DFT results

According to revTPSS, Mn2P [P63/mmc] (remark: doubtful: it relaxed to a cell whose proportions differ from the given one's by over 8%) has a density of electronic states g(E) within roughly 0.2 eV on either side of the Fermi level of 0.818 states/eV per atom.
According to LAK, tetragonal HfTa$_{4}$W$_{5}$ [P4/mmm, tetragonal] has a density of electronic states g(E) within roughly 0.2 eV on either side of the Fermi level of 0.893 states/eV per atom.
According to LDA, Co3CeB2 [P6/mmm] has a density of electronic states g(E) within roughly 0.2 eV on either side of the Fermi level of 0.608 states/eV per atom.
According to mBEEF, MoAu3Te4 [P-43m] has a density of electronic states g(E) within roughly 0.2 eV on either side of the Fermi level of 0.315 states/eV per atom, a degree of spin polarisation around E$_{F}$ of 100 % and a max. atomic spin moment m$_{s}$ of 1.019 Bohr magnetons.
According to PBEsol, tetragonal Ga$_{3}$Pt$_{4}$Sr$_{2}$Ti [P-4m2, tetragonal] has a density of electronic states g(E) within roughly 0.2 eV on either side of the Fermi level of 0.672 states/eV per atom.
At the HSE06 level, tetragonal Co$_{2}$Fe$_{2}$Ga$_{2}$NiRh [P-4m2, tetragonal] shows a density of electronic states g(E) within roughly 0.2 eV on either side of the Fermi level of 0.127 states/eV per atom, a degree of spin polarisation around E$_{F}$ of 99.68 % and a max. atomic spin moment m$_{s}$ of 3.462 Bohr magnetons.
According to r²SCAN, HfZrAg [P4/nmm] has a density of electronic states g(E) within roughly 0.2 eV on either side of the Fermi level of 0.478 states/eV per atom, a shear modulus (VRH average) of 47.79 GPa, a Hill Young's modulus E$_{H}$ of 125.9 GPa, an elastic stiffness c11 of 178.1 GPa, an elastic stiffness c12 of 66.81 GPa and an elastic stiffness c13 of 98.51 GPa.
At the r²SCAN+rVV10 level, trigonal CrMo$_{2}$N$_{4}$Ta [P-3m1, trigonal] shows a density of electronic states g(E) within roughly 0.2 eV on either side of the Fermi level of 0.442 states/eV per atom.
At the optB86b-vdW level, cubic Co$_{7}$Ti [Fm-3m, cubic] (remark: doubtful) shows a density of electronic states g(E) within roughly 0.2 eV on either side of the Fermi level of 1.270 states/eV per atom, a degree of spin polarisation around E$_{F}$ of -53.11 % and a max. atomic spin moment m$_{s}$ of 1.577 Bohr magnetons.
According to PBEsol, tetragonal LuTl$_{6}$Y [P4/mmm, tetragonal] (applied [100]–[001] shear of +1.5%) has a density of electronic states g(E) within roughly 0.2 eV on either side of the Fermi level of 0.432 states/eV per atom, an energy relative to the unstrained structure of 0.518 meV atom⁻¹ and a shearing stress of 0.445 GPa.
According to r²SCAN, La2AlO2 [I4/mmm] has a density of electronic states g(E) within roughly 0.2 eV on either side of the Fermi level of 1.016 states/eV per atom.
At the r²SCAN level, orthorhombic AuTa$_{4}$ [Fmmm, orthorhombic] (biaxially strained by +0.8% in the (001) plane) shows a density of electronic states g(E) within roughly 0.2 eV on either side of the Fermi level of 0.884 states/eV per atom, an energy relative to the unstrained structure of 1.463 meV atom⁻¹ and an avg. in-plane stress (+ = tension) of 2.042 GPa.